Computed values

formula & symmetry & system & method & result \\
\hline
InN$_2$Y & P4/nmm & lattice parameters set to ScInN$_2$ values & PBE & avg. NN distance r$_{NN}$ 2.266 Å; mean Y-site bond distance (CN = 6) 2.319 Å \\
Al$_3$CoCuNi & Amm2 & [100], [001] shear strain component = +1.5% & r²SCAN & avg. NN distance r$_{NN}$ 2.451 Å; shortest center-to-vertex distance in the Ni coordination polyhedron 2.441 Å; first-shell Ni bond distance (max.) 2.525 Å \\
OSn & - & nanosheet & r²SCAN & avg. NN distance r$_{NN}$ 2.120 Å; thickness between the outermost atoms 2.648 Å; lattice constant a 4.429 Å; b 5.636 Å; mean Sn-site bond distance (CN = 4) 2.253 Å \\
ordered Mg$_{0.5}$Zn$_{0.5}$Ga$_{0.5}$Al$_{1.5}$O$_4$ & R3m & under biaxial strain of +1.6% in the (0001) plane, other dimensions fixed & PBEsol & avg. NN distance r$_{NN}$ 1.949 Å; shortest center-to-vertex distance in the O coordination polyhedron 1.931 Å; first-shell O bond distance (max.) 2.005 Å \\